β-Si3N4 (space group P63/m), C substituting for N (site 2 of 2), 1 in 16
functional: DFT-PBE
M_tot per cell: 1 μ_B
largest on-site spin moment: 0.354 μ_B

hexagonal perovskite RbNiCl3, neutral nickel vacancy, cell size N_atoms = 30
functional: vdW-DF-cx
remark: not the ground state
M_tot per cell: 8 μ_B
largest on-site spin moment: 1.370 μ_B

hexagonal CaIn2As2 (space group P63/mmc, hexagonal), neutral lithium interstitial defect, cell size N_atoms = 30
functional: RPBE
remark: doubtful
M_tot per cell: 0.024 μ_B
largest on-site spin moment: 0.001 μ_B

rhombohedral RbKPt4Se6 (space group R3m, rhombohedral), iridium-for-platinum substitution (6-fold site), 1-in-8 replacement
functional: DFT-PBEsol
remark: doubtful: the moment doesn't fit the electron count, so bands are partly filled on this k-mesh
M_tot per cell: 0.800 μ_B
largest on-site spin moment: 0.221 μ_B

hexagonal WMoO4 (space group P-6m2, hexagonal), antimony-for-tungsten substitution, 1-in-4 replacement
functional: PBE+D3(BJ)
remark: doubtful
M_tot per cell: 0.200 μ_B
largest on-site spin moment: 0.017 μ_B

triclinic In2Al4NP5 (space group P1, triclinic), neutral aluminum vacancy (site 3 of 4), cell size N_atoms = 24
functional: DFT-PBEsol
remark: doubtful
M_tot per cell: 0.136 μ_B
largest on-site spin moment: 0.024 μ_B

trigonal GeSi3 (space group P3m1, trigonal), phosphorus-for-silicon substitution (site 5 of 9), 1-in-27 replacement
functional: DFT-HSE06
remark: doubtful
M_tot per cell: 1 μ_B

La4Ti3O12 (space group R-3), Hf substituting for La (6-fold site), 1 in 8
functional: DFT-r2SCAN
M_tot per cell: 1 μ_B
largest on-site spin moment: 0.275 μ_B

rhombohedral K2HCl (space group R-3m, rhombohedral), neutral potassium self-interstitial, cell size N_atoms = 28
functional: LAK
remark: doubtful
M_tot per cell: 0.000 μ_B
largest on-site spin moment: 0.000 μ_B

monoclinic Al4PAs2Sb (space group Pm, monoclinic), neutral arsenic self-interstitial, cell size N_atoms = 32
functional: HSE06@PBE
M_tot per cell: 1 μ_B
largest on-site spin moment: 0.185 μ_B

cubic perovskite SrTiO3, neutral oxygen self-interstitial, cell size N_atoms = 40
functional: DFT (LDA)
M_tot per cell: 2 μ_B

monoclinic Cd5SSe4 (space group Cm, monoclinic), indium-for-cadmium substitution (site 2 of 5), 1-in-15 replacement
functional: WC
remark: doubtful: the moment doesn't fit the electron count, so bands are partly filled on this k-mesh
M_tot per cell: 0.539 μ_B
largest on-site spin moment: 0.049 μ_B